Compound  Space group  System  Functional  Remark  Result
4H-SiC  P63mc  interstitial Mg, 4H polytype, charge +2  PBEsol  from a small supercell, whose images affect the defect strongly  distance from Mg to each of its 4th through 6th closest Si neighbors 2.47 Å; Mg–Si stretching force constant for the 4th to 6th nearest Si atoms 6.5 eV/Å²
(CN)_Te in free-standing monolayer 2H-MoTe2  -  -  rev-vdW-DF2  a lower bound, as the guest's own compounds aren't counted; not checked against measurements  formation energy of the defect in its neutral state, Mo-rich, with C from graphite and N from N2 gas 1.99 eV; formation energy of the defect in its neutral state, Te-rich, with C from graphite and N from N2 gas 2.26 eV